With r2SCAN+rVV10, we obtain for triclinic C17H9Cl2NO3Pb(10-1) (space group No. 2) (HCl (out of C2OH2Cl) termination above H (out of CH2), CH (out of CH2), C2OH (out of C2OH2Cl) and C, from the bulk band edges) an E_vac − E_CBM of 4.5 eV.
With HSE06 hybrid DFT, we obtain for orthorhombic Pt3ZnO6(001) (space group No. 65) (half a plane of Pt2O2 termination above ZnPtO4, from the bulk band edges) an E_vac − E_CBM of 5.1 eV.
Calculations on tetragonal In2CuPSe2(100) (space group No. 119) (In2CuPSe2 termination above In2CuPSe2, from the bulk band edges) with r2SCAN+rVV10 yield an E_vac − E_CBM of 4.7 eV.
With HSE06 hybrid DFT, we obtain for monoclinic HgCu2SiSeS3(010) (space group No. 8) (Cu termination above S, from the bulk band edges) an E_vac − E_CBM of 4.8 eV.